Ni2SrGe2 in No. 139
functional: PBE
mean atomic volume: 18.2 Å3/atom

PtNb2C in No. 194
functional: r2SCAN
compression modulus: 244 GPa